First-principles data

MgBi2Te4 (space group R-3m), freestanding sheet, 1L by rVV10 -> cleavage energy Ecl 0.42 J/m²
Zr2CoNi(010) (space group P21/m), 6.0 Å thick by LDA (remark: doubtful: it includes the strain energy of another functional's geometry) -> E_surf 2.28 J/m²
Ga4N3P, thin (11-20)-oriented layer, thickness: approx. 8 Å, indexing: ordered cell, substitution: Sb for outermost P by r2SCAN -> valence band maximum below the vacuum level 4.86 eV
Sn3PtS8 (space group R-3m) by LDA -> calculated Eg^dir 1.190 eV
LaAg2O4 (space group C2/c), Ag_La^{×}, calculated in a cell of 28 atoms by r²SCAN-L -> density of states within about 0.4 eV of the Fermi energy 0.391 states/eV per atom
YTlSSe (space group P63mc), (11-20) surface, 4.0 Å film by TM -> valence band maximum below the vacuum level 5.47 eV
Pb3S2Se(100) (space group P21/m), 14.6 Å thick by r2SCAN -> calculated Eg^dir 0.983 eV
Ca2ScSbO6 (space group Fm-3m) by revTPSS -> cell volume per atom 12.9 A^3/atom
CdHgS2(110) (space group I-42d), 8.3 Å thick by HSE06 -> E_surf 0.29 J/m²
La3Sc2Ge3 (space group P63/mcm) by HSE06 -> density of states within about 0.4 eV of the Fermi energy 0.797 states/eV per atom
Zr3S (space group I-4), (100) surface, 10.7 Å film by PBEsol -> E_surf 1.84 J/m²
monoclinic InVO4 (space group C2/m), Mn substituting for In (site 2 of 2), 1 in 4 by PBEsol -> total magnetic moment per cell 4 Bohr magnetons, largest local spin magnetic moment μ_spin 3.231 Bohr magnetons
Ru4Co5 (space group I4/mmm) by HSEsol -> magnetic moment 1.46 μ_B/atom
Hf2ZrNbN4(11-20) (space group P-6m2), 6.2 Å thick by r2SCAN -> E_surf 2.42 J/m²
Pt7In (space group Fm-3m), Ag substituting for In, 1 in 4 by PBEsol -> density of states within about 0.4 eV of the Fermi energy 1.014 states/eV per atom
PtPd3Ag2 (space group P21/m), (001) surface, 8.4 Å film by r2SCAN -> mean distance to the closest neighbouring atom 2.726 Å, vertical distance between the film's topmost and bottommost nuclei 7.132 Å, separation of the closest pair of atoms 2.688 Å